With HSE06@PBE, we obtain for cubic perovskite CaO₃Zr (started as Pm-3m) a calculated bandgap of 5.20 eV.